Simulation summary

We ran transition-state theory on HSE06-D3(BJ)//r2SCAN+rVV10 on the reaction SiH2Cl2(g) → SiHCl2* + H* (dissociative adsorption) at the two atoms of one dimer (bare Si and bare Si) on bare silicon (001) wafer surface, 2×1 reconstructed (2.36 nm² simulation cell) (remark: r2SCAN+rVV10 missed its lab check on barriers) and found that its log10 of the rate constant in s⁻¹ from the adsorbed state at 800 °C is 11.4 and its log10 of the rate constant in s⁻¹ from the adsorbed state at 1000 °C is 11.5.